## alpha-Al2O3 (R-3c), Ga on Al's site next to Mg on Al's site, charge +1, spin 1, about C1 symmetry, nucleus: Ga with 6 O at 1.90 to 2.06 Å, part of the defect, 4.86 Å from the atom with the most spin
hybrid DFT (HSE06) results
remark: the isotropic part lacks core polarization
isotropic hf interaction constant a of ⁶⁹Ga: -7.28 MHz
⁶⁹Ga anisotropic hyperfine parameter b (A∥ = a + 2b): 0.54 MHz

## A-La2O3, substitutional Hf impurity at the La site paired with the O vacancy, charge 0, spin 1/2, on the O site with 4 La at a mean 2.39 Å, about Cs symmetry, nucleus: La with 6 O at 2.34 to 2.76 Å, 3.86 Å from the atom with the most spin
hybrid DFT (HSE06) results
remark: hardly checked against measurements for such a metal; this charge is never the stable one; the orbital term is left out, and may be large; the isotropic part lacks core polarization
principal ¹³⁹La hyperfine coupling of smallest magnitude: 84.7 MHz
middle eigenvalue of the ¹³⁹La hyperfine interaction tensor (ordered by absolute value): 88.8 MHz
lanthanum-139 principal hyperfine constant Azz (largest in magnitude): 128 MHz

## wurtzite GaN (P63mc), Al on Ga's site next to a vacancy of N, net spin 1 μB at charge +2 and 0 μB at charge +1
DD-r²SCAN results
remark: one charge is never the lowest (negative U); the pair isn't bound at some charges; such values missed their lab check
vertical transition energy for radiative electron capture, initial charge state +2: 1.97 eV
vertical optical ionization energy, hole to the valence band, initial charge state +2: 1.72 eV

## V_O close to the interface of SiO2 with unstrained Si0.25Ge0.75(001), 1.4 Å into the amorphous SiO2 from interface 1, total charge 0, reaction: Si-Si + H2 → Si-H + H-Si
RPBE + transition-state theory with a kT/h prefactor results
remark: one path at one site in one model; the products have a lower arrangement; not checked against measurements
common logarithm of the zero-point-corrected back-reaction rate in s⁻¹ at 125 °C: -7.8
common logarithm of the zero-point-corrected back-reaction rate in s⁻¹ at 400 °C: 0.9

## gas-phase ligand-exchange reaction TaHCl4 + AlH3 → TaH2Cl3 + AlH2Cl
collision-limit rate theory on PW6B95-D3(BJ)//ωB97X-D3(BJ) results
remark: not checked against measurements; no saddle was found, and the real rate may be far lower; one step's saddle wasn't found in DFT; the pair may be trapped as a complex
log10 rate constant (upper bound, cm3 molecule-1 s-1, 100 °C, high-P limit): -9.4
log10 rate constant (upper bound, cm3 molecule-1 s-1, 200 °C, high-P limit): -9.3
log10 rate constant (upper bound, cm3 molecule-1 s-1, 300 °C, high-P limit): -9.3
log10 rate constant (upper bound, cm3 molecule-1 s-1, 400 °C, high-P limit): -9.3

## O vacancy near the SiO2 interface on the polar faces of 4H-SiC (model 4), 5.1 Å into the amorphous SiO2 from interface 1, the Si face, (0001), of 4H-SiC against SiO2, total charge 0, reaction: Si-Si + a free H atom → Si• + H-Si, or a bridge of H
DFT (r2SCAN) results
remark: one path at one site in one model; may include a change elsewhere in the stack; the start is hardly a minimum; only H's modes are counted; not checked against measurements
zero-point vibrational energy (ZPVE) correction to the forward barrier height, with H: -0.007 eV
ZPE correction to the forward barrier (D): -0.005 eV
zero-point contribution to the barrier of the back reaction with hydrogen: -0.207 eV
ΔE_ZPE,rev (D): -0.147 eV
zero-point energy of the products minus that of the reactants, with hydrogen: 0.200 eV
change in reaction energy due to zero-point energy, deuterated: 0.142 eV

## dissociation of adsorbed CH3CHCH into adsorbed CH3CCH and H on Ir(100)
optB88-vdW//rev-vdW-DF2 results
remark: the same calculation in rev-vdW-DF2 missed its lab check
forward barrier Ea,fwd, referenced to the adsorbed reactant: 0.11 eV

## thermal ALD of NbSi2 on Si-terminated NbSi2(10-12) using NbBr5, SiCl4 and H2 in sequence, doses: 10 Pa for 2 s then 100 Pa for 10 s then 100 Pa for 10 s, with 5 s purges
a mean-field microkinetic model on r²SCAN+rVV10//rev-vdW-DF2 (worse than guessing on published processes) results
remark: this model missed its lab check; some by-products' volatility is assumed; saturation is unsure, as dense layers rebuild the surface; etching; that may be false, as this functional puts deposition too far uphill
net GPC (Si, 200 °C): -1.9 atoms/nm²

## monoclinic ZrO2 (P21/c, monoclinic), substitutional C impurity at the O site paired with a substitutional Cl impurity at the O site, charge 0, spin 1/2, on the O site with 4 Zr at a mean 2.21 Å and the O site with 3 Zr at a mean 2.09 Å, about C1 symmetry, nucleus: Zr with 6 O at 2.07 to 2.36 Å and 1 C at 2.21 Å, 2.21 Å from the atom with the most spin
DD-PBE0 on HSE06 geometries results
remark: this charge is never the stable one; the isotropic part lacks core polarization
b(⁹¹Zr) (axial hf coupling, A∥ = a + 2b): -17.8 MHz

## (Sc, Mo) co-doped monoclinic HfO2 (P21/c) with 12.5% Sc and 6.25% Mo on the cation sites, stress-free, one quasi-random Hf26Sc4Mo2O64 cell
r²SCAN+rVV10 results
average low-frequency dielectric constant at constant strain: 18.9
minimum principal value of the static relative permittivity tensor at fixed strain: 15.2
intermediate principal clamped static permittivity ε^S: 19.7
largest principal static εr at constant strain: 21.9

## reaction Ti(CH3)2(Cp)* → Ti(CH3)2* + (Cp)* on Si/Ti-terminated Ti5Si3(0001)
RPBE//rev-vdW-DF2 results
remark: this method puts whole depositions too far uphill; the program warned about an electronic state
reaction energy for separately adsorbed reactants and products: -0.20 eV

## (100)-(2×1) Si0.5Ge0.5 with one Cl on each dimer atom, etch step Cl(g) → Cl (on its neighbour Si), with the surface's Ge-Si parted (the first reaction of Cl• near the Ge-Si dimer bond of (*Si)2(*SiCl)GeCl), near the site: one Si atom starts bonded to Cl at 2.04, Ge at 2.38, Ge at 2.39, Ge at 2.46 Å, 1.22 nm² cell
r²SCAN+rVV10 results
remark: one random arrangement of the alloy; without the halogen atom's spin-orbit coupling
ΔZPE_ads (before reaction): 0.01 eV

## 4H-SiC (P63mc), As on Si's site next to Cl on C's site, 4H polytype, charge -1, C1 but nearly Cs symmetry, atom: the defect's Cl, with 3 Si as neighbours
DFT (r2SCAN) results
highest single-atom vibrational wavenumber with all other atoms frozen: 326 cm^-1
ν̃_E (intermediate-stiffness axis, all other atoms fixed): 248 cm^-1
lowest principal Einstein frequency of the atom with the rest of the lattice held fixed: 234 cm^-1

## decomposition RuO* ⟶ Ru* + O* over Al/Ru-terminated RuAl(110)
harmonic transition-state theory on RPBE//rev-vdW-DF2 results
base-10 logarithm of the forward reaction rate constant in s⁻¹ at 200 °C: 6.4
base-10 logarithm of the forward reaction rate constant in s⁻¹ at 300 °C: 7.4
base-10 logarithm of the forward reaction rate constant in s⁻¹ at 400 °C: 8.1
log10 of the reverse rate constant in s⁻¹ at 300 °C, per site at unit coverages: 6.9

## a-Al2O3-coated a-InGaZnO4, O atom (bonded to 3 Al at 1.76 to 1.86 Å; 3.8 Å from the defect's centre; 4.6 Å into the amorphous Al2O3 from the interface) at an O vacancy with added 2 F (charge 0; 2.3 Å into the amorphous Al2O3 from the interface) in a stack
r²SCAN ΔSCF on HSE06 geometries results
remark: atoms' shifts narrowly missed their lab check; one small model of the interface
O 1s binding energy shift relative to the average inside the defect-free amorphous Al2O3: -0.10 eV

## bare MgO(100) surface, C atom (bonded to N and 3 C; one of 2 alike) of intact adsorbed W(NtBu)2(NMe2)2, coverage 0.57 per nm²
r²SCAN+rVV10 results
C–N bond length: 1.44 Å
r(C-C): 1.54 Å
z − z(top heavy atom of the adsorbate-free surface): 5.6 Å